Calculated properties

crystal  case  method  remark  result
MoCl5/MgO(100), clean surface  molecular adsorption, coverage 0.71 nm⁻²  r2SCAN+rVV10  not checked against measurements; a bond of the surface opens  adsorption energy (negative if bound) -2.87 eV
1,3-butadiene adsorbed on hydroxylated α-Al2O3(0001), with 15.3 bridging OH per nm²  molecular adsorption, coverage 0.73 nm⁻²  RPBE-D3//r2SCAN+rVV10  not checked against measurements  adsorption energy (negative if bound) -0.52 eV
SiMeCl3 adsorbed on bare Si(100), with buckled dimers (p(2×2))  molecular adsorption, coverage 0.85 nm⁻²  ωB97M-V//r2SCAN+rVV10  the same calculation in r2SCAN+rVV10 missed its lab check; at best metastable, as a reacted form is lower in r2SCAN+rVV10  adsorption energy (negative if bound) -0.63 eV
CH3F adsorbed on Mo(110)  -  RPBE//rev-vdW-DF2  the same calculation in rev-vdW-DF2 missed its lab check  adsorption energy (negative if bound) 0.08 eV; formation energy (against CH4(g), HF(g) and H2(g)) 1.29 eV
CH3C(CH2)OH/CoAl(110) with mixed Al/Co termination  -  rev-vdW-DF2  this method missed its lab check  adsorption energy (negative if bound) -1.57 eV; formation energy (against CH4(g), H2O(g) and H2(g)) 1.77 eV
(benzene)(1,3-cyclohexadiene)ruthenium adsorbed on amorphous SiO2 with 4.1 Si-CH3 per nm²  molecular adsorption, coverage 0.69 nm⁻²  rev-vdW-DF2//r2SCAN+rVV10  not checked against measurements; one small patch, and a learned potential made the glass  adsorption energy (negative if bound) -0.53 eV
NH2 adsorbed on aminated monoclinic HfO2(001), with 3.8 bridging NH2 and 3.8 bridging OH per nm²  coverage 0.95 per nm², intact  rev-vdW-DF2//r2SCAN+rVV10  not checked against measurements; the surface is metastable, as it has a lower form  adsorption energy (negative if bound) -1.14 eV
ZrCl4 adsorbed on bare rutile-phase SnO2(110)  molecular adsorption, coverage 0.78 nm⁻²  RPBE-D3//r2SCAN+rVV10  not checked against measurements; partly dissociated, with a bond stretched by over 18%; depends on the slab's thickness; at best metastable, as a reacted form is lower in r2SCAN+rVV10  adsorption energy (negative if bound) -2.49 eV
RuCp2 adsorbed on hydroxylated anatase TiO2(001), with 4.7 terminal OH per nm²  molecular adsorption, coverage 0.78 nm⁻²  rev-vdW-DF2//r2SCAN+rVV10  not checked against measurements; the real surface's reconstruction is left out  adsorption energy (negative if bound) -0.67 eV
CH3CH(CH3)NC(CH3)NC(CH3)CH3/NiAl(110) with mixed Al/Ni termination  -  rev-vdW-DF2  this method missed its lab check  adsorption energy (negative if bound) -1.68 eV; formation energy (against CH4(g), NH3(g) and H2(g)) 6.21 eV
SiCl3CH2CHCH2 adsorbed on Si-terminated IrSi(011) (axes b < a < c)  -  optB88-vdW//rev-vdW-DF2  the same calculation in rev-vdW-DF2 missed its lab check  adsorption energy (negative if bound) -1.30 eV; formation energy (against CH4(g), SiH4(g), HCl(g) and H2(g)) -0.99 eV
SiH4 adsorbed on TiN(111) with a full monolayer of NH at the next N lattice sites  molecular adsorption, coverage 1.08 nm⁻²  r2SCAN+rVV10  not checked against measurements; an idealized termination  adsorption energy (negative if bound) -0.21 eV